Calculated properties

DFT-PBEsol predicts that Hf3TiS8 in C2/m has a lowest zone-center optical phonon frequency (negative if imaginary) of 51.75 1/cm.

DFT-r2SCAN gives CaMg3Se4 in Cm (pressure: 3 GPa) a lowest zone-center optical phonon frequency (negative if imaginary) of 64.75 1/cm, a mean high-frequency relative permittivity of 4.620 and a mean long-wavelength refractive index of 2.149.

DFT-HSE06 gives BaIn2 in Imma (under biaxial strain of +1.5% in the (001) plane) a lowest zone-center optical phonon frequency (negative if imaginary) of 59.65 1/cm.

PET-OMAD-S+D3(BJ) (machine-learned potential) predicts that LuScTe2BrCl in Pmm2 (under biaxial strain of -3% in the (001) plane) has a lowest zone-center optical phonon frequency (negative if imaginary) of 22.64 1/cm.

PET-OMAD-S (machine-learned potential) predicts that Zr6WPt in I4/mmm (pressure: 4.5 GPa) has a lowest zone-center optical phonon frequency (negative if imaginary) of 99.66 1/cm.

DFT-PBEsol predicts that Li2AgAuHfS4 in I222 has a lowest zone-center optical phonon frequency (negative if imaginary) of 19.02 1/cm, a mean high-frequency relative permittivity of 5.829 and a mean long-wavelength refractive index of 2.414.

DFT-PBEsol gives Rb2K2BeAsP in R3m (uniaxial strain ε = -3% along [11-20]) a lowest zone-center optical phonon frequency (negative if imaginary) of 39.44 1/cm.

DFT-r2SCAN predicts that AgAuSn in F-43m has a lowest zone-center optical phonon frequency (negative if imaginary) of 105.2 1/cm, an e-ph coupling constant of 0.967 and a mean free path of electrons at 300 K of 5.724 nm.

PET-OMAD-S (machine-learned potential) gives ZrV2N in P4/nmm a lowest zone-center optical phonon frequency (negative if imaginary) of 102.8 1/cm.

DFT-HSE06 gives Li3LaSb2 in P-3m1 a lowest zone-center optical phonon frequency (negative if imaginary) of 87.09 1/cm.

MACE-MPA-0 (machine-learned potential) predicts that CoB in Pnma (strained +4.5% in shear between [001] and [010]) has a lowest zone-center optical phonon frequency (negative if imaginary) of 170.6 1/cm.

PET-OMat-S (machine-learned potential) predicts that rutile TaO2 has a lowest zone-center optical phonon frequency (negative if imaginary) of 78.73 1/cm.